HSEsol gives In2 Sb4 Sn1 Zn1 in Amm2 (remark: doubtful: it includes the strain energy of another functional's geometry) an energy relative to the I-42m order of 9.851 meV/atom. MACE-MPA-0+D3(BJ) (machine-learned potential) predicts that Cu2 In1 Te4 Y1 in P2/m has a lowest optical phonon at the zone centre (negative if imaginary) of 10.81 cm⁻¹. SCAN predicts that Au4 Mg3 Nb1 in P4/mmm has a volume of 16.9 Å³ per atom. r2SCAN+rVV10+SOC predicts that Ca1 In7 Ir2 in I4/mmm has a volume of 22.4 Å³ per atom.